First-principles data

According to r2SCAN on r2SCAN+rVV10 geometries, a vacuum-separated ZrO2 (100) slab containing 6 cation planes and constructed from the antipolar orthorhombic structure (space group Pbca) (indexed on a 10.1 × 5.3 × 5.1 Å cell, with 1 NH3 taken up on each face per 27 Å² cell) (remark: not checked against measurements; sensitive to the arrangement of H) has an absolute electrostatic potential energy difference between the vacuum regions on either side of the slab of 0.01 eV.
At the r2SCAN+rVV10 level, a (110) slab in vacuum with 10 cation layers cleaved from bulk rock-salt MgO (space group Fm-3m) (2×2 cell, with 7 H2O taken up on each face per 50 Å² cell) (remark: not checked against measurements; some molecules are loosely bound and turn easily; sensitive to the arrangement of H) shows an absolute electrostatic potential energy difference between the vacuum regions on either side of the slab of 0.01 eV and an ionisation potential shift relative to the clean slab (measured from the bulk valence band maximum, averaged over the two faces) of 1.31 eV.
According to r2SCAN+rVV10, a free-standing (-101) slab of monoclinic (P21/c) HfO2 with 8 cation layers (with 1 H2O taken up on each face per 35 Å² cell) (remark: not checked against measurements; sensitive to the arrangement of H) has an absolute electrostatic potential energy difference between the vacuum regions on either side of the slab of 0.01 eV and an ionisation potential shift relative to the clean slab (measured from the bulk valence band maximum, averaged over the two faces) of -0.05 eV.
According to r2SCAN+rVV10, a free-standing (010) slab of monoclinic (P21/c) Hf0.5Zr0.5O2 with 6 cation layers (Hf and Zr in alternate planes, with 3 H2O taken up on each face per 27 Å² cell) (remark: not checked against measurements; some molecules are loosely bound and turn easily; sensitive to the arrangement of H) has an absolute electrostatic potential energy difference between the vacuum regions on either side of the slab of 0.07 eV and an ionisation potential shift relative to the clean slab (measured from the bulk valence band maximum, averaged over the two faces) of -2.41 eV.
At the LDA on r2SCAN+rVV10 geometries level, a free-standing slab model of the anatase (I41/amd) TiO2 (112) surface containing 6 cation layers (with 1 HCl taken up on each face per 29 Å² cell) (remark: not checked against measurements; sensitive to the arrangement of H) shows an absolute electrostatic potential energy difference between the vacuum regions on either side of the slab of 0.01 eV.
According to PBEsol on r2SCAN+rVV10 geometries, an unsupported 6-cation-layer slab model of the (11-20) surface of α-Ga2O3 (corundum, R-3c) (indexed on a 5.0 × 5.0 × 13.4 Å cell, with 2 H2O taken up on each face per 39 Å² cell) (remark: not checked against measurements; sensitive to the arrangement of H) has an absolute electrostatic potential energy difference between the vacuum regions on either side of the slab of 0.00 eV.
According to LDA on r2SCAN+rVV10 geometries, a free-standing (001) film of 6 cation layers cut from θ (C2/m) Al2O3 (indexed on a 11.8 × 2.9 × 5.6 Å cell, 2×1 cell, with 1 H2O taken up on each face per 34 Å² cell) (remark: not checked against measurements; sensitive to the arrangement of H) has an absolute electrostatic potential energy difference between the vacuum regions on either side of the slab of 0.00 eV.